Computed values

| Formula | Space group | System | Theory | Remark | Result |
|---|---|---|---|---|---|
| bare Ru(0001) | - | reaction Ru(chd)(CO)3 → C9H7O3Ru* + H* (by C-H scission; Ru(chd)(CO)3 = tricarbonyl(1,3-cyclohexadiene)ruthenium) at a full inhibitor layer of butanethiol (bound by BuSH → C4H9S* + ½ H2; 5.7 per nm²), less one molecule per cell,, 1.57 nm² cell | r2SCAN+rVV10 | not checked against measurements; an unconfirmed saddle | apparent barrier (transition state vs. separated reactants) 0.81 eV; barrier height measured from the adsorbed state 1.30 eV; E_TS(inhibited) − E_TS(uninhibited), each at its best site 3.80 eV |
| one Pt atom on free-standing pristine graphene, at 6% biaxial tension | - | - | HSE06+rVV10 on r2SCAN+rVV10 geometries | the same calculation in r2SCAN+rVV10 missed its lab check | E_b at the lowest-energy site, relative to the free atom (positive = bound) 2.13 eV; transition-state energy for penetration relative to the free atom 2.54 eV |
| initially bare GaAs(110), after adsorbing 4.4 Cl per nm² | - | removal of one surface atom as GaCl(g), 1.35 nm² cell | HSE06//r2SCAN+rVV10 | not checked against measurements; a rebuilt layer, which a real surface needn't reach; an upper bound | lowest-energy removal cost among the sites examined, any ligands taken off the surface 3.28 eV |
| one added water molecule (whole or as two hydroxyls) in amorphous In-Zn oxide (In:Zn = 1:3) | - | at a site beside a void where it rests at charge 0 as two hydroxyls, with O bonded to Zn at 2.00 Å, Zn at 2.20 Å, In at 2.30 Å, and O bonded to Zn at 2.04 Å, Zn at 2.15 Å, Zn at 2.19 Å, Fermi level at the conduction band minimum, against water vapour | r2SCAN meta-GGA | a learned potential made the glass; not checked against measurements, and a related check on crystals missed; without dispersion; one site in one model | defect formation energy, q = 0 -1.07 eV |
| gaseous RuO2(OH) | - | name: hydroxodioxoruthenium | r2SCAN-D4//ωB97X-D3(BJ) | - | electronic spin-state splitting E_quartet − E_doublet 0.40 eV |
| BAs | F-43m | intrinsic-type stacking fault on the (111) plane, repeated every 47 Å | TASK on r2SCAN geometries | not checked against measurements; a shift away from the gap comes only from the repetition | calculated narrowing of the energy gap E_g 0.015 eV; valence band maximum relative to that of the perfect crystal 0.047 eV; CBM shift relative to the perfect crystal 0.032 eV |
| α-GaN | - | Co_i center | DD-RSH-CAM | a lower state may be missing; this method missed its lab check on levels | emission linewidth at 300 K for hole capture by the +1 charge state 0.55 eV |
| hydroxylated α-cristobalite SiO2(101) (single silanols, 4.9 OH/nm²) | - | C atom (in C4H9Cl2HfO; bonded to O and 3 C) of the adsorbed product of the step O-HfCl3* + tBuOH → O-HfCl2(OtBu)* + HCl (earlier: HfCl4 binds at O-H and loses Cl as HCl), coverage 0.61 per nm² | r2SCAN+rVV10 | the product may have lower forms | C–O bond length 1.45 Å; d_C-C 1.52 Å; height above the topmost non-hydrogen atom of the adsorbate-free surface 2.2 Å |
| H2S adsorbed on W(110)-(2×1)-O with 0.5 ML O in threefold hollows | - | coverage 0.88 per nm², intact | vdW-DF2 | at best metastable, as a reacted form is lower in r2SCAN+rVV10 | shortest bond length between an S atom of the adsorbate and an W atom of the surface 2.79 Å |
| gas-phase ion-pair formation e⁻ + Cu(OMe) → Cu⁻ + OCH3⁺ (rearranged) + e⁻ | - | - | ωB97M-V//ωB97X-D3(BJ) | not checked against measurements | thermochemical onset at 0 K 8.55 eV |
| gaseous Hf(OEt)3⁺ | - | singlet, cation of: triethoxohafnium | ωB97X-D3(BJ) | - | Hf partial atomic charge (Hirshfeld) 1.19 e; Hirshfeld charge on each ethoxo ligand -0.06 e |
| MoO2Cl2 on hydroxylated monoclinic HfO2(001) with 7.6 bridging OH per nm² | - | coverage 0.95 per nm², intact | RPBE-D3//r2SCAN+rVV10 | not checked against measurements | adsorption energy (negative if bound) -1.43 eV |
| Al(NMe2)3 adsorbed on bare Si(100), with buckled dimers (p(2×2)) | - | coverage 0.85 per nm², intact | ωB97M-V//r2SCAN+rVV10 | the same calculation in r2SCAN+rVV10 missed its lab check; counts from the monomer, though the vapour can be largely dimers | adsorption energy (negative if bound) -4.22 eV |
| substitutional nitrogen impurity (N_O) in amorphous In-Ga-Zn-O of composition In:Ga:Zn = 2:1:2 | - | at an O site originally bonded to Ga at 1.82 Å, In at 2.17 Å, In at 2.27 Å, In at 2.31 Å | HSE06 (relaxed in HSE06) | a learned potential made the glass; not checked against measurements, and a related check on crystals missed; one site in one model | (0/−) charge transition level below the CBM 1.32 eV; (0/−) charge transition level above the VBM 1.04 eV |
| the gas-phase ion-pair formation e⁻ + TiCl4(AsH3) → TiCl4⁻ + AsH3⁺ + e⁻ | - | - | B2GP-PLYP-D3(BJ)//ωB97X-D3(BJ) | not checked against measurements | thermochemical onset at 0 K 7.17 eV |
| antipolar o-ZrO2 (Pbca) with 9.38% Co cation substitution compensated by 4.69% vacancies on the O sublattice | - | stress-free, one quasi-random Zr29Co3O61 cell | HSE06 on r2SCAN+rVV10 geometries | not checked against measurements | energy of the highest filled state with respect to the polar Pca2_1 phase's, with the anions as the alignment reference -0.06 eV; CBM position referenced to the CBM of the polar Pca21 phase, using anion alignment -0.15 eV |